Simulation summary

crystal	symmetry	system	method	result
cubic perovskite cesium calcium tribromide	-	-	DFT (PBEsol)	V/N 36.0 Å^3/atom
barium titanium tin oxide (Ba2TiSnO6)	P4/mmm	+1% [001] uniaxial strain	hybrid DFT (HSE06)	calculated minimum vertical band gap 4.323 eV